Compound	Space group	Case	Functional	Remark	Result
1T-HfSe₂	P3̄m1	chlorine on the selenium site, site fraction 1/18	PBE+D3(BJ)	doubtful	energy of substitution -0.70 eV
Ti2HfCN2	I4/mmm	Se substituting for C, 1 in 5	DFT (r2SCAN)	-	energy of substitution 3.62 eV
TaNbSe₃	P2₁/m	-	DFT-PBE	-	a-axis lattice constant 6.660 angstrom; unit cell dimension b 3.437 angstrom; c 9.274 angstrom; mass density 8.242 g/cm³; average nearest-neighbor distance 2.587 angstrom; conventional-cell β 104.2 deg
(111)-oriented L12-ordered Fe₃Pt surface	-	film thickness 6.4 Å	DFT-PBE	doubtful: it includes the strain energy of another functional's geometry	surface energy σ 1.85 J/m^2